DFT results

Task: estimate the r2SCAN result for IrMgBa2O6(02-27) in R-3m (remark: may be polar).
Answer: surface formation energy 1.05 J/m2

Task: estimate the r2SCAN+rVV10 result for TiGeSb2S6(11-22) in P6322 (remark: perhaps lowered by a distortion).
Answer: surface formation energy 0.26 J/m2

Task: estimate the r2SCAN+U result for PdMn3F8(010) in Cmmm.
Answer: surface formation energy 0.59 J/m2

Q: What does r2SCAN give for beryllium silicate(110) in I-4?
A: The surface formation energy is 1.20 J/m2.

Q: What does r2SCAN+U give for MnZnO2(0001) in P3m1 (remark: may be polar)?
A: The surface formation energy is 1.44 J/m2.

Q: What does r2SCAN give for β-nickel(II) sulfide(02-21)?
A: The surface formation energy is 0.65 J/m2.

Task: estimate the r2SCAN result for Cu2SrO2(100) in I41/amd (remark: may be polar).
Answer: surface formation energy 0.96 J/m2

Q: What does r2SCAN give for SnPdF6(11-26) in R-3?
A: The surface formation energy is 0.68 J/m2.

Q: What does r2SCAN give for V4CP2(22-41) in P-62m?
A: The surface formation energy is 2.25 J/m2.

Task: estimate the r2SCAN result for RuCrNdSrO6(001) in P21.
Answer: surface formation energy 1.43 J/m2

Q: What does r2SCAN+rVV10 give for Be4P2S(102) in I-4m2 (remark: may be polar)?
A: The surface formation energy is 1.04 J/m2.

Q: What does r2SCAN give for IrAl2O6(10-11) in P-31m?
A: The surface formation energy is 1.68 J/m2.

Q: What does r2SCAN give for the (11-20) surface of γ-MoC in P-6m2?
A: The surface formation energy is 3.57 J/m2.

Q: What does r2SCAN+rVV10 give for the (11-23) surface of NbRu3SnSb3 in R3?
A: The surface formation energy is 1.03 J/m2.

Task: estimate the r2SCAN result for Ti2CaCN2(01-12) in P-3m1.
Answer: surface formation energy 1.08 J/m2

Q: What does r2SCAN give for AlFeMn2Ti2(130) in Cmcm?
A: The surface formation energy is 2.02 J/m2.

Task: estimate the r2SCAN result for Co2Th(112) in I41/amd.
Answer: surface formation energy 1.46 J/m2

Task: estimate the r2SCAN result for Ni2Ca(10-13) in P6/mmm (nonmagnetic calculation).
Answer: surface formation energy 1.31 J/m2

Task: estimate the r2SCAN result for TcGaLaO5(100) in Pbam.
Answer: surface formation energy 1.25 J/m2

Task: estimate the r2SCAN result for the (010) surface of Mn3Pb in Cmcm.
Answer: surface formation energy 0.64 J/m2

Q: What does r2SCAN give for the (10-13) surface of Y2NiAs2 in P63/mmc (no spin)?
A: The surface formation energy is 1.28 J/m2.

Task: estimate the r2SCAN result for the (10-11) surface of Zn2Co3IrS8 in R-3m (no spin) (remark: may be polar).
Answer: surface formation energy 1.20 J/m2

Task: estimate the r2SCAN result for lithium oxide(100) in Fddd (remark: perhaps lowered by a distortion).
Answer: surface formation energy 0.13 J/m2

Q: What does r2SCAN give for NbRuLi2O6(0001) in R-3?
A: The surface formation energy is 0.31 J/m2.

Task: estimate the r2SCAN result for AgCsI2(130) in Cmc21 (remark: perhaps lowered by a distortion).
Answer: surface formation energy 0.15 J/m2

Q: What does r2SCAN give for Heusler TiFe2Ge(210) (nonmagnetic calculation)?
A: The surface formation energy is 3.02 J/m2.

Q: What does r2SCAN give for Ti2Cu3LiO6(100) in C2/m?
A: The surface formation energy is 0.70 J/m2.

Task: estimate the r2SCAN result for CrNiO3(0001) in R-3.
Answer: surface formation energy 1.15 J/m2

Task: estimate the r2SCAN result for the (001) surface of SrCaNi2O4 in I4/mmm.
Answer: surface formation energy 1.08 J/m2

Q: What does r2SCAN+rVV10 give for lithium tetrabromogallate(10-2) in P21/c?
A: The surface formation energy is 0.17 J/m2.

Q: What does r2SCAN give for Mn4SiB(10-12) in P3m1?
A: The surface formation energy is 1.49 J/m2.

Task: estimate the r2SCAN result for Ru2Gd5O12(310) in C2/m.
Answer: surface formation energy 1.30 J/m2